{"compound": "Sc₅AlGaN₇", "space_group": "No. 160", "system": "ε_biax = -1.5% in the (0001) plane, all other strains zero", "method": "r2SCAN", "average nearest-neighbour interatomic distance [Å]": 2.172, "shortest Al–neighbor distance in the first coordination shell [Å]": 2.098, "longest Al–neighbour distance in the first coordination sphere [Å]": 2.101}
{"compound": "Ba₂Pd₆GaAs", "space_group": "No. 166", "system": "uniaxial strain ∥ [0001]: -1.5%, transverse dimensions constant", "method": "r2SCAN", "average nearest-neighbour interatomic distance [Å]": 2.609, "shortest Ga–neighbor distance in the first coordination shell [Å]": 2.488, "longest Ga–neighbour distance in the first coordination sphere [Å]": 2.488}
{"compound": "Cd₂SeTe", "space_group": "No. 8", "system": "at the lattice parameters of Sn₂SeTe", "method": "r²SCAN+rVV10", "average nearest-neighbour interatomic distance [Å]": 2.744, "Cd-site bond distance averaged over the first neighbor shell [Å]": 2.745}
{"compound": "Cr₂PtB₂", "space_group": "No. 71", "system": "at the lattice parameters of Cr₂NiB₂", "method": "r2SCAN", "average nearest-neighbour interatomic distance [Å]": 1.899, "mean bond length between the Pt site and its 4 nearest neighbours [Å]": 2.046}